DFT results

formula  symmetry  functional  result
tetragonal Ta2Pt3Zn  No. 123  DFT (r2SCAN)  volume per atom 15.5 A^3/atom
Ba6Bi2ON  Fm-3m  r2SCAN+rVV10  calculated energy band gap 0.00 eV